r²SCAN-D4//ωB97X-D3(BJ) run on gas-phase DEA reaction OsOF2 + e⁻ → OsF2 + O⁻ (remark: not checked against measurements) finished: thermodynamic energy threshold E_thr at 0 K = 4.39 eV
ωB97M-V//ωB97X-D3(BJ) run on the gas-phase dissociative electron attachment e⁻ + AlMe2(SiCl3) → AlMe(SiCl3)⁻ + CH3 (remark: not checked against measurements) finished: thermodynamic energy threshold E_thr at 0 K = 1.31 eV
r²SCAN+rVV10 run on amorphous HfO2 with 6.7 OH per nm², full inhibitor layer of pyridine (bound by pyridine → pyridine*), 1.19 nm² cell, 1.7 molecules per nm² (remark: one more molecule would fit; one patch of a glass that a learned potential made; this layer may not form) finished: highest occupied state of the slab referenced to the vacuum level = -4.49 eV, LUMO energy of the slab relative to the vacuum level = -1.83 eV
DFT (PBEsol) run on elemental ruthenium (P63/mmc, #194), atomic carbon adsorbed on the (0001) surface, unreconstructed vicinal (01-19) surface, close-packed B steps (triangular microfacet) alternating with A steps, mean terrace width 10.5 Å, C adsorbed in an fcc hollow site at the terrace center, bound to 3 terrace Ru atoms, one C per 8.1 Å of step length (remark: not checked against measurements; on a coarse k-mesh; may be a saddle) finished: site energy referenced to the most favourable position at the centre of the terrace = 0.71 eV